Calculated properties

Q: What does r²SCAN on HSE06 geometries give for the Vac_Ga–Vac_N pair in GaN (gallium nitride) (charge +2, spin 1, about Cs symmetry, nucleus: Ga with 4 N at 1.89 to 1.98 Å, 3.29 Å from the atom with the most spin, mean of 2 alike) (remark: the isotropic part lacks core polarization; in a test radical the isotropic part was over 25% off the all-electron value)?
A: The gallium-69 contact hyperfine constant is -17.1 MHz and the Ga-69 dipolar hyperfine constant A_dip (A∥ = A_iso + 2A_dip) is 0.39 MHz.